Calculated properties

| Compound | Space group | System | Functional | Change in relaxation volume upon pair formation [Å³] | Maximum host-atom displacement [Å] | Bader charge on F [e] | Shortest F-Mo interatomic distance [Å] | Displacement of F from the ideal lattice site [Å] | Bader charge on N [e] |
|---|---|---|---|---|---|---|---|---|---|
| Mo | Im-3m | defect pair of interstitial nitrogen and off-center fluorine substituting for molybdenum, 108-site supercell, 2.30 Å apart, sharing no host neighbours, F beside 3 Mo, N beside 5 Mo | DFT (r2SCAN) | -2.9 | 0.29 | -0.77 | 2.08 | 1.26 | -1.36 |